{"formula": "Hf4SnSe8Te2", "sg": "P3m1", "case": "As_Te (site 1 of 2), 1 out of 6", "xc": "r2SCAN+D3(BJ)", "lattice constant a [Å]": 3.790, "cell parameter along the c axis [Å]": 31.66, "mean distance between the dopant and its 3 nearest neighbours [Å]": 2.658, "relative variation of the volume per atom [%]": -1.045}